Formula, Symmetry, System, Functional, Result
Sn2SiC, P3m1, +2% uniaxial strain along [0001], DFT (PBEsol), electronic density of states near the Fermi level (within about 0.2 eV) 0.212 states/eV per atom; mean Fermi velocity ⟨vF⟩ 4.295 10⁵ m/s; energy relative to the unstrained structure 4.078 meV per atom; uniaxial stress (tension positive) 3.005 GPa
BaSrAg4Ge2Si2, Amm2, +3% biaxial strain in the (001) plane, HSE06 hybrid DFT, electronic density of states near the Fermi level (within about 0.2 eV) 0.305 states/eV per atom; mean biaxial stress (tension positive) 2.792 GPa